PbN3Br(010) (space group Pnma), 4.2 Å thick film; HISS; calculated lowest direct bandgap 4.199 eV
hafnium tritelluride (space group P21/m), Bi_Hf center, on 1 of 8 sublattice sites; DFT-HSE06; density of states within about 0.4 eV of the Fermi energy 0.264 states/eV per atom
A15 Nb3Sn (space group Pm-3n), Ti substituting for Nb, 1 in 24; DFT-r2SCAN (remark: doubtful: the cells may differ in a second way, such as a distortion that only some of them made, so their differences needn't come from the stated change); substitution energy E_sub -0.12 eV
Ti2Pd3 (space group C2/m), Cd_Ti center, on 1 of 12 sublattice sites; DFT-r2SCAN; substitution energy E_sub 0.45 eV